In the lab, TiTe2 (P-3m1) shows a density of 6.28 g/cm³ and a cohesive energy of 3.84 eV per atom (heats of formation).
Q: What does DFT (r2SCAN) give for CdI2-type titanium(IV) telluride?
A: The mass per unit volume is 5.82 g/cm^3, the energy above the convex hull of competing phases is -36 meV/atom, the energy of cohesion is 3.90 eV/atom and the total DOS at the Fermi energy is 0.39 per eV per atom.

Task: estimate the DFT (r2SCAN) result for the strontium zirconium niobium oxide Sr2ZrNbO6 in P21/c.
Answer: mass per unit volume 5.60 g/cm^3, energy above the convex hull of competing phases 30 meV/atom, energy of cohesion 6.59 eV/atom and total DOS at the Fermi energy 0.25 per eV per atom

Q: What does DFT (r2SCAN) give for Cs4HfZnBi2Te2 in Pccm?
A: The mass per unit volume is 5.16 g/cm^3, the energy above the convex hull of competing phases is 61 meV/atom and the energy of cohesion is 2.75 eV/atom.

Q: What does DFT (r2SCAN) give for the sodium tantalum oxide NaTaO2 in P-6m2?
A: The mass per unit volume is 8.99 g/cm^3, the energy above the convex hull of competing phases is 36 meV/atom and the energy of cohesion is 6.10 eV/atom.

Q: What does DFT (PBEsol) give for PbTa2O6 (lead metatantalate) in Pnma?
A: The mass per unit volume is 9.23 g/cm^3 and the energy above the convex hull of competing phases is 3 meV/atom.

Task: estimate the r2SCAN+rVV10 result for the palladium copper hydride Pd4Cu3H3 in I4mm.
Answer: mass per unit volume 10.18 g/cm^3, energy above the convex hull of competing phases 13 meV/atom, energy of cohesion 3.81 eV/atom and total DOS at the Fermi energy 0.20 per eV per atom

Task: estimate the DFT (r2SCAN) result for Fe2Ir in Cmcm.
Answer: mass per unit volume 12.90 g/cm^3, energy above the convex hull of competing phases 20 meV/atom, energy of cohesion 5.64 eV/atom and total DOS at the Fermi energy 0.41 per eV per atom

Q: What does DFT (r2SCAN) give for the tantalum tungsten carbide TaWC2 in P-6m2?
A: The mass per unit volume is 14.77 g/cm^3, the energy above the convex hull of competing phases is 221 meV/atom, the energy of cohesion is 8.00 eV/atom and the total DOS at the Fermi energy is 0.43 per eV per atom.

Q: What does DFT (r2SCAN) give for the titanium niobium tungsten carbide Ti2NbWC4 in Cmmm?
A: The mass per unit volume is 8.37 g/cm^3, the energy above the convex hull of competing phases is 50 meV/atom, the energy of cohesion is 7.46 eV/atom and the total DOS at the Fermi energy is 0.33 per eV per atom.

Task: estimate the DFT (r2SCAN) result for BaCa2Ge3O9 in P-1.
Answer: mass per unit volume 4.47 g/cm^3, energy above the convex hull of competing phases -9 meV/atom and energy of cohesion 5.40 eV/atom

Q: What does DFT (r2SCAN) give for the thorium iron carbide Th11Fe12C18 in I-43m?
A: The mass per unit volume is 9.81 g/cm^3, the energy above the convex hull of competing phases is 40 meV/atom, the energy of cohesion is 6.55 eV/atom and the total DOS at the Fermi energy is 0.39 per eV per atom.

Task: estimate the r2SCAN+rVV10 result for Al2Te5 in I4/m.
Answer: mass per unit volume 5.14 g/cm^3, energy above the convex hull of competing phases -9 meV/atom and energy of cohesion 3.22 eV/atom

Q: What does DFT (r2SCAN) give for TiSn2O6 in P42/mnm?
A: The mass per unit volume is 6.09 g/cm^3, the energy above the convex hull of competing phases is 33 meV/atom and the energy of cohesion is 5.43 eV/atom.

Q: What does DFT (r2SCAN) give for intermetallic ScBeZn in P-6m2?
A: The mass per unit volume is 4.29 g/cm^3, the energy above the convex hull of competing phases is 95 meV/atom, the energy of cohesion is 3.33 eV/atom and the total DOS at the Fermi energy is 0.48 per eV per atom.

Q: What does DFT (r2SCAN) give for YVB4 in P6/mmm?
A: The mass per unit volume is 5.25 g/cm^3, the energy above the convex hull of competing phases is 58 meV/atom, the energy of cohesion is 6.30 eV/atom and the total DOS at the Fermi energy is 0.21 per eV per atom.

Q: What does r2SCAN+rVV10 give for HfMo2O8 (hafnium molybdate) in P-31c?
A: The mass per unit volume is 4.96 g/cm^3, the energy above the convex hull of competing phases is 22 meV/atom and the energy of cohesion is 6.33 eV/atom.